thermal ALD of W on W(110) from WOCl4, then Al(CH3)3, doses: 10 Pa for 2 s then 100 Pa for 10 s, with 5 s purges
functional: a mean-field microkinetic model on r²SCAN+rVV10//rev-vdW-DF2 (worse than guessing on published processes)
remark: this model missed its lab check; saturation is unsure, as dense layers rebuild the surface; no growth of W, with solid C favoured; that may be false, as this functional puts deposition too far uphill
net per-cycle W growth at 100 °C: 0.00 atoms/nm²
net per-cycle W growth at 200 °C: 0.00 atoms/nm²
net per-cycle W growth at 300 °C: 0.00 atoms/nm²
net per-cycle W growth at 400 °C: 0.00 atoms/nm²